Crystal, Symmetry, System, Method, Remark, Directionally averaged hole effective mass (harmonic mean) [m_0]
Ag3GeF7, "R3m, rhombohedral", lattice parameters set to Ag3TiF7 values, r²SCAN, doubtful, 3.498